DFT (PBEsol) predicts that bismuth incorporated on the arsenic sublattice (Bi_As) in tetragonal Cu₃AsS₄ [I4̄2m] (1 in 4) has a density of states within about 0.4 eV of the Fermi level of 0.391 states/eV per atom.
DFT (r2SCAN) gives a neutral Sb vacancy in SrAuSbSe3 [P21/m] (24-atom cell) a density of states within about 0.4 eV of the Fermi level of 0.329 states/eV per atom.
hybrid DFT (HSE06) gives sulfur incorporated on the nitrogen sublattice (S_N) in ε-nickel nitride (25% S) a density of states within about 0.4 eV of the Fermi level of 0.310 states/eV per atom.
r2SCAN+SOC predicts that tetragonal Ru₂Al₃ [I4/mmm] has a density of states within about 0.4 eV of the Fermi level of 0.291 states/eV per atom.
mBEEF predicts that germanium incorporated on the gallium sublattice (Ge_Ga) in rhombohedral LaAuGa₂ [R3̄m] (1 in 16) has a density of states within about 0.4 eV of the Fermi level of 0.431 states/eV per atom.
mBEEF gives tungsten incorporated on the chromium sublattice (W_Cr) in trigonal CrTi₂MoN₄ [P3m1] (1 in 4) a density of states within about 0.4 eV of the Fermi level of 0.547 states/eV per atom.
DFT (LDA) predicts that tetragonal Mg₁₂In₃Bi [P4/mmm] (remark: doubtful) has a density of states within about 0.4 eV of the Fermi level of 0.362 states/eV per atom.
hybrid DFT (HSE06) predicts that iron incorporated on the vanadium sublattice (Fe_V) in V₂GaC MAX phase (25% Fe) has a density of states within about 0.4 eV of the Fermi level of 0.281 states/eV per atom, a spin polarisation near the Fermi level of -16.12 %, a net spin moment of the cell of 1.47 μB and a largest spin moment on one atom of 2.640 μB.
HISS predicts that the neutral rhodium vacancy (V_Rh) in rhombohedral La₂Rh₃Au [R3̄m] (24-atom cell) has a density of states within about 0.4 eV of the Fermi level of 0.499 states/eV per atom.
hybrid DFT (HSE06) predicts that tin incorporated on the aluminum sublattice (Sn_Al) (site 1 of 3) in ZrGa2-type TiAl₂ (1 in 24) has a density of states within about 0.4 eV of the Fermi level of 0.311 states/eV per atom.
DFT (PBEsol) gives Cu substituting for Rh (site 2 of 5) in CrFeRh14 [P4/mmm] (1 in 28) a density of states within about 0.4 eV of the Fermi level of 1.188 states/eV per atom, a spin polarisation near the Fermi level of 8.21 %, a net spin moment of the cell of 6.468 μB and a largest spin moment on one atom of 2.718 μB.
DFT (r2SCAN) gives L12 Ni₃Ge a density of states within about 0.4 eV of the Fermi level of 0.641 states/eV per atom.
DFT (PBEsol) gives Ga substituting for Sb in Sr4Bi2Sb [I-42d] (1 in 4) a density of states within about 0.4 eV of the Fermi level of 0.337 states/eV per atom.
r2SCAN+SOC gives gold incorporated on the silver sublattice (Au_Ag) in cubic AgCu₂ [Fd3̄m] (1 in 8) a density of states within about 0.4 eV of the Fermi level of 0.299 states/eV per atom.
DFT (LDA) predicts that antimony incorporated on the chromium sublattice (Sb_Cr) in A15 trichromium silicide (1 in 24) has a density of states within about 0.4 eV of the Fermi level of 0.768 states/eV per atom.
DFT (r2SCAN) gives the neutral nickel vacancy (V_Ni) (site 5 of 5) in tetragonal MnNi₁₄As [P4/mmm] (32-atom cell) a density of states within about 0.4 eV of the Fermi level of 0.959 states/eV per atom, a spin polarisation near the Fermi level of -63.20 %, a net spin moment of the cell of 24.43 μB and a largest spin moment on one atom of 3.722 μB.
hybrid DFT (HSE06) predicts that a neutral lanthanum antisite on the rhodium site (La_Rh) (site 2 of 3) in tetragonal La₂Rh₄AuAs₃ [P4̄m2] (30-atom cell) (remark: doubtful: the average over energy may be far from the value at the Fermi level itself, and can even change the other way) has a density of states within about 0.4 eV of the Fermi level of 0.359 states/eV per atom.
DFT (PBEsol) predicts that a neutral Ni vacancy (next to 8 Al, 4 Ni and 2 Ru) in Ti2Ru3Ni2Al3 [P4mm] (40-atom cell) has a density of states within about 0.4 eV of the Fermi level of 0.455 states/eV per atom.
DFT (LDA) predicts that a neutral titanium antisite on the zirconium site (Ti_Zr) in cubic ZrTi₃N [Pm3̄m] (35-atom cell) has a density of states within about 0.4 eV of the Fermi level of 0.990 states/eV per atom.
hybrid DFT (HSE06) predicts that Li substituting for Ga (site 3 of 3) in Y4ZnGa3 [Pmm2] (1 in 12) has a density of states within about 0.4 eV of the Fermi level of 0.700 states/eV per atom.
DFT (LDA) gives the neutral scandium vacancy (V_Sc) (13-fold site) in tetragonal MgSc₃Au₂ [P4/mmm] (54-atom cell) a density of states within about 0.4 eV of the Fermi level of 0.951 states/eV per atom.
DFT (r2SCAN) gives P substituting for N (site 1 of 2) in Zr4N3 [P-1] (1 in 12) a density of states within about 0.4 eV of the Fermi level of 0.375 states/eV per atom.
r2SCAN+D3(BJ) gives a neutral indium antisite on the magnesium site (In_Mg) (site 2 of 2) in monoclinic SrMg₆In₆ [C2/m] (26-atom cell) a density of states within about 0.4 eV of the Fermi level of 0.341 states/eV per atom.
vdW-DF-cx gives the neutral nickel vacancy (V_Ni) (site 1 of 4) in triclinic Fe₄PdNi₇ [P1̄] (24-atom cell) a density of states within about 0.4 eV of the Fermi level of 1.031 states/eV per atom, a spin polarisation near the Fermi level of -57.96 %, a net spin moment of the cell of 30.85 μB and a largest spin moment on one atom of 2.826 μB.